First-principles data

Ti4Ni2C (No. 227) was studied in r2SCAN meta-GGA, where its single-crystal elastic constant C11 equals 311 GPa, its single-crystal elastic constant C12 equals 120 GPa and its single-crystal elastic constant C44 equals 87.1 GPa.
Within r²SCAN+U, CuMnTeO6 (No. 102) is found to have a single-crystal elastic constant C11 of 240 GPa, a single-crystal elastic constant C12 of 151 GPa, a single-crystal elastic constant C13 of 152 GPa, a single-crystal elastic constant C33 of 379 GPa, a single-crystal elastic constant C44 of 68.7 GPa and a single-crystal elastic constant C66 of 115 GPa.